At the PBEsol+SOC level, TlPrS2 (space group R-3m) shows a net magnetic moment μ of 0.49 Bohr magnetons per atom.
At the DFT-PBEsol level, LiUFe4As4 (space group Cmmm) shows a Debye temperature from elastic constants of 344.5 K.
At the MACE-MPA-0 (machine-learned potential) level, MnFe2B4 (space group Immm) shows a lowest optical-branch frequency at the BZ center (negative for an imaginary mode) of 192.3 cm-1.
At the vdW-DF2 level, spinel Ni2GeO4 (+3% axial strain in the [110] direction) shows a largest atomic spin magnetic moment of 1.573 μB, an energy relative to the unstrained structure of 5.416 meV/atom and an applied uniaxial stress (σ > 0 for tension) of 5.442 GPa. Measurements on unstrained Ni2GeO4 (spinel, Fd-3m) find an ordered moment of 2.2 μB (for Ni, neutron diffraction).
At the DFT-PBEsol level, MnCo2Ni (space group I-4m2) shows a bulk modulus of 243 GPa.
At the DFT-r2SCAN level, MoAu (space group Pm-3m) (remark: without LO-TO splitting) shows a highest-frequency Γ mode without LO–TO splitting of 110 cm-1.
According to DFT-PBEsol, Bi2Ta2O7 (space group Fd-3m) has a formation energy from the elements of -2.03 eV atom⁻¹.
According to MACE-MPA-0 (machine-learned potential), InCuFe2S4 (space group I-42m) has a formation energy from the elements of -0.34 eV atom⁻¹.